{"compound": "regular Si-O bond near the o-Hf0.5Zr0.5O2(100)/a-SiO2 interface", "system": "0.6 Å into the amorphous SiO2 from interface 1, total charge 0, reaction: among the atoms of Si-O + NH3, a step that breaks Hf-O, Hf-O and N-H and forms Hf-O and O-H", "method": "r²SCAN", "remark": "one path at one site in one model; not checked against measurements", "energy of the initial state relative to the neutral site alone and NH3 in the gas [eV]": -1.56, "energy of the final state relative to the neutral site alone and NH3 in the gas [eV]": 0.92}